compound, space group, theory, formation energy [eV per atom], measured
orthorhombic Ca4Ni4Si3 (calcium nickel silicide), Cmcm, DFT (r2SCAN), -0.54, -
orthorhombic S1 Te1, P212121, r2SCAN+rVV10, 0.10, -
tetragonal ordered Ga0.75Al0.25, I4/mmm, DFT (r2SCAN), 0.13, -
rhombohedral Sc2InS (scandium indium sulfide), R3m, DFT (r2SCAN), -1.28, -
monoclinic RbTl2U3Se8 (rubidium thallium uranium selenide), Cm, r2SCAN+rVV10, -1.22, -
Sc6AsSe2S3, C2/m, DFT (r2SCAN), -1.94, -
Ag3TcI2F6, P-1, DFT (r2SCAN), -1.50, -
trigonal Cs3CaCd2Br9 (cesium calcium cadmium bromide), P-3m1, r2SCAN+rVV10, -1.74, -
trigonal LiAgNpCl6 (lithium silver neptunium chloride), P-31c, r2SCAN+rVV10, -1.85, -
Pb3Si2O7, R-3c, DFT (r2SCAN), -2.19, -
tetragonal Hf-Fe-In compound Hf3Fe2In, P4/mmm, DFT (r2SCAN), -0.17, -
orthorhombic Li2O2 (lithium oxide), Immm, DFT (r2SCAN), -1.48, Li2O2 (P63/mmc): formation enthalpy = -144.8 kcal/mol
C7H5AlCl2O2, P-1, r2SCAN+rVV10, -0.65, -
triclinic Co1 Fe2 Mg1 O24 P6 Ti3, P1, r2SCAN+U, -2.57, -
orthorhombic Sc-Fe-Ga compound Sc2Fe2Ga, Immm, DFT (r2SCAN), -0.19, -
monoclinic Rb2USnS4 (rubidium uranium tin sulfide), P2/m, r2SCAN+rVV10, -1.41, -